ordered Sn0.5Si0.5Pb3 (P3m1) / HSE06 / compression modulus 34 GPa
LiGaSSe (I212121), -3% biaxial strain in the (010) plane / HSE06 (remark: without LO-TO splitting) / highest phonon wavenumber at q = 0 (without LO–TO splitting) 380 cm-1
V2B3 (Cmcm), +3% uniaxial strain along [100], other dimensions held / r²SCAN+rVV10 / N(E) within ~0.2 eV of E_F 0.400 states/eV per atom / total energy per atom referenced to zero strain 11.41 meV per atom / stress along the uniaxial loading direction (positive for tension) 14.34 GPa
Nb2W2VC5 (P3m1) / PET-OMat-S (machine-learned potential) / Hill-averaged shear modulus G_H 159.7 GPa / Hill Young's modulus E_H 409.4 GPa / second-order elastic constant C11 538.9 GPa / second-order elastic constant C12 187.3 GPa / second-order elastic constant C13 163.5 GPa / second-order elastic constant C33 722.2 GPa
Au4SnSiBi4 (Pm) / PET-OMAD-S (machine-learned potential) / heat of formation 0.02 eV per atom
W3Zn (Pm-3n) / PBEsol / electron-phonon mass enhancement parameter λ 0.468 / electronic mean free path ℓ at room temperature 4.309 nm
SrAlSi (I41md) / r²SCAN / N(E) within ~0.2 eV of E_F 0.395 states/eV per atom / ħω_p (directional average) 3.770 eV / intraband plasma energy for polarisation parallel to the basal plane 3.969 eV / Drude ħω_p (c-axis component) 3.337 eV / ρ_0λ averaged over transport directions 19.98 10⁻¹⁶ Ω m² / (ρλ)_ab 18.66 10⁻¹⁶ Ω m²
LuBiO3 (R-3), on the lattice of LaBiO3 / r²SCAN / calculated band-gap energy 3.36 eV
Mn2Al2Ge (P-3m1) / MACE-MPA-0 (machine-learned potential) / lowest zone-center optical phonon frequency (negative if imaginary) 100.1 cm-1
Nb2GaSb3 (P-4m2) / SCAN (remark: doubtful: it includes the strain energy of another functional's geometry) / heat of formation -0.32 eV per atom
CsMgZnBO3Br2 (R3) / mBEEF / atomic volume 25.6 Å^3/atom
SrThCl6 (R-3) / HSE06 / calculated band-gap energy 6.67 eV